pristine Mo(110), Cl atom (bonded to Al, and to Mo of the surface) of intact adsorbed AlMe2Cl, at a coverage of 0.89/nm²; PBEsol ΔSCF on r²SCAN+rVV10 geometries (remark: its lab check passed, but had no case like this; at best metastable, as a reacted form is lower); Cl 2p3/2 BE (vs. E_F, one-point calibration to experiment) 199.02 eV
C at the position of one O atom in amorphous Al2O3 between Mo(110) electrodes, outermost electrode layer at interface 1, site coordinated by 1 Al + 3 Mo, 8.9×10¹³ cm⁻²; HSE06 (remark: one site in one model; the defect moves or rebonds away from this site); Bader effective charge of the C atom (negative = electrons gained) -1.45 e
hexagonal close-packed Na, structure optimized with r2SCAN; PBEsol + Boltzmann transport with a constant mean free path (remark: not checked against measurements); orbital MR (B ⊥ I, Bλ = 100 T nm, three-axis average) 0.00 %; orbital MR (B ⊥ I, Bλ = 1000 T nm, three-axis average) 0.00 %; longitudinal orbital magnetoresistance Δρ/ρ at Bℓ = 100 T nm, averaged over three axes 0.00 %; longitudinal orbital magnetoresistance Δρ/ρ at Bℓ = 1000 T nm, averaged over three axes 0.00 %
amorphous SiO2 with 4.1 OH per nm², band of the O-H stretch of weakly hydrogen-bonded OH bonded to Si (2 modes per cell) at the reacting site after the step O-H* + O-MoCl4* → (O)2MoCl3* + HCl (earlier: MoCl5 binds at O-H and loses Cl as HCl), 1.5 nm² cell; rev-vdW-DF2 (remark: one small patch, and a learned potential made the glass; the product may have lower forms); mean bond distance of the stretching bonds 0.978 Å